1. monoclinic Al2Co3GaIn [C2/m, no. 12]: r2SCAN (remark: doubtful) enthalpy of mixing ΔH_mix from the R-3m end members Co3GaAl3 and Co3GaIn3 49.86 meV atom⁻¹